Computed values

r2SCAN+rVV10 gives an isolated C adatom on Ag(110) (remark: the adatom is metastable, as it's lower once it enters or rearranges the surface) a distance to the nearest Ag atom (at its lowest site) of 2.17 Å, a height above the clean surface's outermost atom (at its lowest site) of 0.50 Å, a Bader charge (at its lowest site) of -0.70 e and a magnitude of its Hirshfeld spin moment (at its lowest site) of 0.00 μB.